First-principles data

Crystal & Space group & System & Method & Remark & Result \\
\hline
Mg(BF4)2 & R-3 & - & r2SCAN+U, scaled to measurement & - & Eem(Mn²⁺) from r²SCAN+U 2.24 eV \\
delafossite CuCoO2 & R-3m & (01-12) surface & PET-MAD, on structures that it relaxed and DFT didn't & on (01−12), nearest to Co and O & dissociation barrier of adsorbed H2O (MLIP, on MLIP-relaxed structures) 0.34 eV; transition-state energy ETS for dissociative adsorption of H2O (ML force field for both relaxation and energies) -0.62 eV; dissociative adsorption energy of H2O with fragments on neighboring sites, relaxed and evaluated with a machine-learned potential -0.72 eV \\
ZrRhSi & Pnma & - & DFT (r2SCAN) & - & formation energy -1.16 eV per atom \\
AcCuSi & I41md & (112) surface & RPBE & - & ΔE_ads of undissociated N2 at the RPBE level -0.12 eV \\
spinel ZnAl2S4 & - & - & DD-RSH-CAM with spin-orbit coupling & - & calculated DD-RSH-CAM minimum direct gap minus fundamental gap 0.00 eV \\
Al2TeSe & P21/m & - & r2SCAN+D4 & - & net magnetic moment μ 0.00 μB/atom \\
Br|Si1Ge3Si1|H at +2.1% strain with 4×10¹² holes per cm² & - & - & LDA (rigid bands) & - & band gap change due to the Stark effect -8 meV; voltage on the gate -1.06 V; capacitance-equivalent SiO₂ thickness 1.70 nm \\
Sr2HgBr6 & R-3 & - & rev-vdW-DF2 & - & formation energy -1.55 eV per atom \\
AcRu4B4 & P42/n & (110) face & DFT (r2SCAN) & - & specific surface energy 2.02 J/m² \\
Ba2Pt2Al & Immm & (001) face & DFT (PBE) & - & specific surface energy 0.34 J/m² \\
BaMg2Sb2 & P-3m1 & - & hybrid DFT (HSE06) & - & calculated electronic band gap 1.36 eV \\
Rh(111) at 100 °C and 100 Pa & - & - & PBE & counted from water less hydrogen & energy of O* 0.68 eV \\
Mg3IrPd2 & Cmmm & - & DFT (r2SCAN) & - & formation energy -0.62 eV per atom \\
NiPdO4 & P2/m & - & r2SCAN+rVV10 & - & calculated electronic band gap 0.00 eV \\
+2%-strained surface terminated by HO–Si–NH–Si(O)(O)–OH dimers & - & - & r2SCAN ΔSCF with a full core hole & - & shift of the oxygen 1s core level -0.34 eV; Si 2p core-level shift of the right atom 3.28 eV \\
LaThPbSb & Cmm2 & - & DFT (PBEsol) & - & net magnetic moment μ 0.00 μB/atom \\